Calculated properties

Formula	Case	Functional	Lowest optical phonon at the zone centre (negative if imaginary) [cm⁻¹]	Mean lattice thermal conductivity at 300 K [W/(m K)]	Lattice thermal conductivity across the c axis at 300 K [W/(m K)]	Lattice thermal conductivity along the c axis at 300 K [W/(m K)]	Mean lattice thermal conductivity at 300 K with a single isotope of each element [W/(m K)]	observed
ε-InSe	at 2 GPa	r2SCAN+D3(BJ)	25.23	6.963	9.155	2.577	7.102	InSe (γ, R3m) at ambient pressure: thermal conductivity = 10.42 W/(m K) (in the basal plane), thermal conductivity = 0.76 W/(m K) (along c)